Computed values

r2SCAN gives Sc4SbAsSe2 in P2/m a lightness in the CIE L*a*b* color space of 64, a CIELAB a* (+ red, − green) of 0.00, a b* of -1 and a chroma (C*<sub>ab</sub>) of 1.